First-principles data

SnHfS3 (Pnma), (010) surface, 3.7 Å film / HSE06@PBE / theoretical Eg^dir: 3.010 eV
hafnium silicate (HfSiO4) (Cmmm), (010)-oriented surface, 6.6 Å thick / HSE06@PBE / theoretical Eg^dir: 3.970 eV
(0001) beta-tin nitride surface, 3.5 Å thick / HSEsol / theoretical Eg^dir: 2.291 eV [measured: bulk Sn3N4 (γ, spinel, Fd-3m): band gap = 1.6 eV (direct, approximate)]
Tl3Br2I (P-6m2) / HSE03 / theoretical Eg^dir: 2.151 eV
cubic diamond (carbon), (111)-oriented surface, 6.2 Å layer with hydrogen surface passivation / GLLB-SC / theoretical Eg^dir: 6.217 eV [measured: bulk C (diamond, Fd-3m): smallest direct gap = 7.3 eV (Γ25'v to Γ15c)]
t-zirconia / GGA-PBE / theoretical Eg^dir: 4.115 eV [measured: ZrO2 (tetragonal, P42/nmc): smallest direct gap = 5.87 eV (film, nanostructure, 5 nm layers in Al2O3 nanolaminate, Al2O3 absorption subtracted, optical transmission and reflection)]
HgPbSTe (R3m), (11-20) surface, 4.8 Å film / GGA-PBEsol / theoretical Eg^dir: 1.816 eV
Sb4SeTe5 (Cm) / PBE0@PBE (remark: doubtful: the step to a band edge, which was taken from another method's bands, may not hold here) / theoretical Eg^dir: 0.332 eV